Simulation summary

unsupported (001) nanosheet comprising 2 cationic layers of orthorhombic Pca21-Hf0.5Zr0.5O2, polar c axis, layer-by-layer Hf/Zr ordering, coverage of 2 H2O on each face with 1 H⁺ relocated from the positive to the negative face, both per 26 Å² by r2SCAN+rVV10 (remark: not checked against measurements) -> avg. O bond length (O CN = 3, negative polar face) 2.11 angstrom, ⟨q_Bader⟩ of O bound to 3 cations at the P− face -1.32 e, average cation–OH bond length for 1-fold coordinated OH on the negative polar surface 2.10 angstrom, mean atoms-in-molecules (AIM) charge of OH linked to 1 cation on the negatively poled face -0.70 e, average bond length of OH coordinated to 2 cations on the negatively polarized surface 2.17 angstrom, mean Bader charge of μ_2-OH on the face at the negative end of the polarization -0.68 e
clean Ru(0001) surface, reaction [CH3O3S]* + Ru(tmm)(CO)3 → [CH3O3S]Ru(tmm)(CO)2* + CO (Ru(tmm)(CO)3 = tricarbonyl(trimethylenemethane)ruthenium) at a full inhibitor layer of methanesulfonic acid (bound by MeSO3H → CH3SO3* + ½ H2; 5.7 per nm²), lateral cell area: 1.57 nm² by r2SCAN+rVV10 (remark: an unconfirmed saddle) -> Bader charge of the reacting O atom at the transition state -1.40 e, Bader charge of the reacting Ru atom at the transition state 0.91 e, Bader charge of the reacting C atom at the transition state 1.10 e
amorphous In-Ga-Zn oxide (In:Ga:Zn = 5:1:6), O atom (bonded to 2 In and 1 Zn at 1.93 to 2.25 Å), defect-free, quenched sample 4 by r2SCAN with semicore states (remark: such values missed their lab check; a learned potential made the glass; the sign means little, as η is near 1) -> ¹⁷O QCC (C_Q) 4.06 MHz
amorphous In-Ga mixed oxide with a molar In-to-Ga ratio of 2:1, O atom (bonded to 3 In and 1 Ga; 3.27 Å from the defect) at an O vacancy (charge 0; the missing O was bonded to 1 In and 2 Ga; nearest metals In at 1.7 Å, Ga at 1.8 Å, Ga at 2.5 Å, Ga at 3.3 Å and In at 3.4 Å) by r2SCAN (remark: not checked against measurements; a learned potential made the glass; includes a lasting rearrangement of the glass; with the core hole its sign may differ) -> O 1s XPS binding energy shift (initial-state approximation) referenced to the mean of all O sites in the defect-free film 0.42 eV, O 1s binding energy shift in the initial-state approximation, relative to the same atom without the defect -0.16 eV
reaction MoOCl4(g) + 4/3 CH3OH(g) → Mo(s) + 1/3 CO2(g) + CO(g) + 4 HCl(g) + 2/3 H2O(g) by ωB97M(2) with measured sublimation enthalpies (remark: the same calculation in ωB97M-V missed its lab check) -> ΔH_rxn(298 K) 0.75 eV
α-cristobalite SiO2(101) with 4.9 single silanols per nm², Cl atom (in Cl2Si; bonded to Si; one of 2 alike) of the adsorbed product of the step O-Si(nPr)Cl2* + H → O-SiCl2* + C3H8 (earlier: Si(nPr)Cl3 binds at O-H and loses Cl as HCl), coverage 0.61 per nm² by r2SCAN+rVV10 (remark: the product may have lower forms) -> bond length d(Cl-Si) 2.05 angstrom, z coordinate relative to the highest non-hydrogen atom of the slab without adsorbate 1.6 angstrom
gas-phase reaction RhCp(chd) → Rh(chd) + Cp, chd: 1,3-cyclohexadiene by PBE0-D3(BJ) (remark: not checked against measurements; a structure keeps a stray imaginary mode) -> ΔH_diss(298 K) of the bond 439.4 kJ mol⁻¹, reaction entropy at 298 K and 1 bar 217 J/(mol K)
Br⁺ fragment ion production via e⁻ + GaF2Br → GaF2 + Br⁺ + 2e⁻ in the gas phase by CCSD(T)//ωB97X-D3(BJ) (remark: not checked against measurements) -> E_th (thermochemical, 0 K) 15.28 eV
dissociation of adsorbed CH3CH(CH3)NH into adsorbed CH3CH(CH3)N and H on the Ni/Si-terminated NiSi(111) surface by harmonic transition-state theory on RPBE//rev-vdW-DF2 -> base-10 logarithm of the forward reaction rate constant in s⁻¹ at 200 °C 4.1, base-10 logarithm of the forward reaction rate constant in s⁻¹ at 300 °C 5.6, base-10 logarithm of the forward reaction rate constant in s⁻¹ at 400 °C 6.7, lg(k_rev/s⁻¹) at 300 °C, site-normalised, unit coverages 4.3
Ge-doped tetragonal Hf0.5Zr0.5O2 (P42/nmc) with 6.25% of the cation sites substituted, on a (111) polar-phase template at -1% epitaxial strain, in its own energetically favored orientation, one Hf15Zr15Ge2O64 quasirandom configuration by r2SCAN+rVV10 (remark: the tetragonal cell is distorted, and is tetragonal only on average) -> average volume per cation 33.54 Å³, mean of the two in-plane normal stresses (positive in tension) 0.6 GPa
a-InGaZnO (In:Ga:Zn = 1:3:6), Zn atom (with a share of the trapped electrons; neighbours O at 1.90, 1.95 and 2.03 Å; nearest metal Zn at 2.58 Å; 2.61 Å from the defect) at an O vacancy holding one H (charge -1; as H on metal; the missing O was bonded to 2 Ga and 2 Zn; nearest metals Ga at 1.8 Å, Ga at 2.2 Å, Zn at 2.4 Å, Zn at 2.6 Å and Zn at 2.9 Å) by HSE06 ΔSCF on r2SCAN geometries (remark: not checked against measurements; a learned potential made the glass; metals trap two of the electrons, and in HSE06 such forms are almost never as stable as charge +1; without the cell's charged background, about 0.2 eV higher per unit of positive charge) -> Zn 2p core-level binding energy shift relative to the Zn average in the defect-free film -0.17 eV
conversion of H2O* and Cl* into HCl* and OH* over the silicon-terminated (10-11) facet of hexagonal MoSi2 by harmonic transition-state theory on r2SCAN+rVV10//rev-vdW-DF2 (remark: the same calculation in rev-vdW-DF2 missed its lab check on barriers) -> log10 k_fwd (s⁻¹ per site, unit coverages) at 200 °C 7.9, log10 k_fwd (s⁻¹ per site, unit coverages) at 300 °C 8.7, log10 k_fwd (s⁻¹ per site, unit coverages) at 400 °C 9.2, lg(k_rev/s⁻¹) at 300 °C, site-normalised, unit coverages 10.2